First-principles data

AlGeP in P3m1, (01-12) surface; r2SCAN meta-GGA (remark: may be polar); surface energy 1.17 J/m²
Sr14Ge11N6 in #59, (012) slab; r2SCAN+rVV10; surface energy 0.88 J/m²
Mn3CoNi2 in #164, (0001) slab; r2SCAN meta-GGA; surface energy 2.61 J/m²
Sr2CaGe2N2 in P21/m, (11-1) surface; r2SCAN meta-GGA; surface energy 0.79 J/m²
CsWReSiN6 in I41/a, (001) surface; r2SCAN meta-GGA; surface energy 0.95 J/m²
ZnMo3O7 in #146, (3-2-12) slab; r2SCAN meta-GGA (remark: may be polar); surface energy 1.39 J/m²
ZrNb9 in #83, (110) slab; r2SCAN meta-GGA; surface energy 2.22 J/m²
Cs4BeBi2 in #166, (10-17) slab; r2SCAN+rVV10; surface energy 0.25 J/m²
wurtzite GeSi in #186, (11-20) slab; r2SCAN meta-GGA; surface energy 1.23 J/m²
BeAl3 in #221, (210) slab; DFT (PBEsol); surface energy 1.14 J/m²
(C2H6)(CH4)(HCl)2(PBrF2) in P-1, (1-10) surface; r2SCAN+rVV10 (remark: perhaps lowered by a distortion); surface energy 0.09 J/m²
NF3 in #147, (11-21) slab; r2SCAN+rVV10 (remark: perhaps lowered by a distortion); surface energy 0.07 J/m²
Ga2SbAs in #33, (120) slab; r2SCAN+rVV10; surface energy 0.65 J/m²
InGa4Al5Sb8As2 in #3, (20-1) slab; r2SCAN meta-GGA; surface energy 0.61 J/m²
HgCdAs2P2 in #76, (111) slab; r2SCAN meta-GGA (remark: may be polar); surface energy 0.52 J/m²
hexagonal WC in P-6m2, (10-11) surface; DFT (PBEsol); surface energy 4.22 J/m² [measured: WC (P-6m2): mean surface energy = 2.8 J/m²]